Simulation summary

[r2SCAN+rVV10] PbCdSe2 (Cm), in the PbCdS2 lattice: electron band mass = 0.50 m_0
[TPSS] Zn2SbBr (R-3m): near-Fermi-level density of states (DOS, window half-width ≈ 0.2 eV) = 0.260 states/eV per atom, average vF = 7.966 10⁵ m/s